{"compound": "Ag/Au(111) (single adatom, 1.5% biaxial compression)", "method": "transition-state theory on PBEsol with r²SCAN+rVV10's prefactor", "remark": "not checked against measurements; only a scale, as the barrier is under 3 kT", "rate per path of hopping in the easiest direction (100 °C) [s⁻¹]": 1.1e+11, "rate per path of hopping in the easiest direction (250 °C) [s⁻¹]": 2.2e+11, "rate per path of hopping in the easiest direction (400 °C) [s⁻¹]": 3.4e+11}
{"compound": "gaseous Mo(OSiH2OSiH2N(CH3)2)(N(CH3)2)3", "method": "ωB97M-V//ωB97X-D3(BJ)", "energy of the triplet relative to the singlet [kJ/mol]": 30.5}
{"compound": "RuCl4* → RuCl3* + Cl* on CsCl-type RuSi(110), Ru/Si termination, 4.1 N(CH3)2 per nm² precoverage", "system": "supercell area of 0.97 nm²", "method": "optB88-vdW//rev-vdW-DF2", "remark": "the same calculation in rev-vdW-DF2 missed its lab check on clean surfaces' barriers; the surface itself rearranges; the layer rearranges into a higher form than its reference, and a lower one may exist; an adsorbed state may be short-lived; the saddle has no imaginary mode on a rigid slab", "activation barrier from the adsorbed reactant [eV]": 0.55}
{"compound": "the gas-phase abstraction Al(CH3)2Cl + GeH3 → Al(CH3)2 + GeH3Cl", "method": "CCSD(T)//ωB97X-D3(BJ)", "reaction enthalpy at 298 K [kJ/mol]": 107.3}
{"compound": "Ru monomer at an A step (square microfacet) on Ru(0001), with Al at every third edge site", "method": "PBEsol", "remark": "the same calculation in r2SCAN+rVV10 missed its lab check on barriers; a lower route may have been missed; the added element's arrangement is assumed", "hopping barrier on the upper terrace [eV]": 0.795, "hopping barrier along the step's foot [eV]": 1.563, "barrier for descending the step by exchange, from its upper edge [eV]": 0.525}
{"compound": "non-polar orthorhombic (Pbcn) HfO2 with La on 6.25% of the cation sites and compensating vacancies on 1.56% of the O sites", "system": "clamped to the polar phase's (111) plane at +2% biaxial strain, in its own lowest orientation, one quasi-random Hf30La2O63 cell", "method": "HSE06 on r²SCAN+rVV10 geometries", "remark": "not checked against measurements", "highest filled level relative to the polar Pca21 film's (aligned at the anions) [eV]": -0.15, "lowest empty level relative to the polar Pca21 film's (aligned at the anions) [eV]": -0.24}
{"compound": "rhombohedral Bi2Se3", "space_group": "R-3m", "system": "interstitial Ag, in the growth that favours it most, with chemical potentials relative to the elements of 0 eV for Ag", "method": "r²SCAN+rVV10 with HSE06 band edges + a hydrogenic model with r²SCAN's band mass", "remark": "a lower state may be missing; not checked against measurements", "formation energy with Fermi level at valence band top (charge 0) [eV]": 0.56}
{"compound": "hydroxylated m-HfO2(001) at a bridging OH coverage of 7.6 nm⁻²", "system": "surface Hf atom (bonded to 6 O, and to N of the adsorbate; 1.0 Å below the adsorbate-free surface's top heavy atom) beside reacted ZrCp(NMe2)3 (turned into C11H24N3Zr (with H from the slab, on Hf and O)), surface coverage 0.95 nm⁻²", "method": "r²SCAN ΔSCF on r²SCAN+rVV10 geometries", "remark": "its lab check passed, but had no case like this; other products may be lower; less sure for a transition metal in a compound", "core-level Hf 4f7/2 binding-energy shift (relative to the substrate's own line) [eV]": 0.14, "initial-state part of the Hf 4f7/2 shift (relative to the substrate's own line) [eV]": 0.12, "final-state (screening) part of the Hf 4f7/2 shift (relative to the substrate's own line) [eV]": 0.02}
{"compound": "a-InZnO (In:Zn = 1:5)", "system": "O atom (bonded to 3 In and 1 Zn; 2.84 Å from the defect) at an O vacancy (charge 0; the missing O was bonded to 2 In and 2 Zn; nearest metals Zn at 1.7 Å, In at 1.9 Å, In at 2.3 Å, Zn at 2.3 Å and Zn at 2.9 Å)", "method": "r2SCAN", "remark": "not checked against measurements; a learned potential made the glass; it may ionize in a larger cell; with the core hole its sign may differ", "initial-state O 1s binding-energy shift (relative to its element's mean in the defect-free film) [eV]": -0.04, "initial-state O 1s binding-energy shift (relative to the same atom without the defect) [eV]": 0.19}
{"compound": "aqueous SiF3-N(CH3)2 + HF reaction (Si–N cleavage, SiCN cluster model)", "system": "3 additional explicit water molecules, 1 M etchant, associative mechanism", "method": "r²SCAN-D4/SMD//B3LYP-D4", "remark": "this method missed its lab check; in ωB97M-V/SMD it lies below a neighboring minimum, so is no barrier from that side", "Gibbs energy of the second transition state relative to the separated reactants (2 H transfers, 25 °C) [kJ/mol]": -2.5}
{"compound": "IrCl(CO)3 on Al/Ir-terminated IrAl(110) with 7.8 preadsorbed H atoms/nm²", "system": "supercell area of 1.02 nm²", "method": "r²SCAN+rVV10//rev-vdW-DF2", "remark": "the same calculation in rev-vdW-DF2 missed its lab check on clean surfaces; a bond is so stretched that an adsorbate may be little more than its pieces; an adsorbed state may be short-lived; it may split as it lands", "change in adsorption energy from the clean surface (positive if weaker) [eV]": -0.22}
{"compound": "4H-SiC", "space_group": "P63mc", "system": "Sc on Si's site, 4H polytype, charge 0, spin 1/2, on the quasi-cubic site of Si, about Cs symmetry, nucleus: Si with 4 C at 1.87 to 1.88 Å, 1.87 Å from the atom with the most spin, mean of 3 alike", "method": "HSE06", "net spin on the atom (in its Voronoi cell) [electrons]": 0.001, "net s spin on the atom (in its PAW sphere) [electrons]": -0.003, "net p spin on the atom (in its PAW sphere) [electrons]": -0.006, "net d spin on the atom (in its PAW sphere) [electrons]": 0.009}